Within r2SCAN, MnCoNi2 (P4/mmm) is found to have a formation enthalpy of -0.13 eV atom⁻¹.

PbMgMnBr6 (P-31c) was studied in r²SCAN+U+rVV10, where its formation enthalpy equals -1.31 eV atom⁻¹.